Calculated properties

Q: What does DFT (PBEsol) give for Mn at the Σ3 symmetric tilt boundary with (111) boundary plane and [1-10] tilt axis in fcc Cu (A = 0.66 nm² per solute) (remark: the same calculation in r2SCAN missed its lab check)?
A: The segregation energy at the most stable site, relative to a substitutional site in bulk Cu (negative = favorable segregation) is 0.02 eV.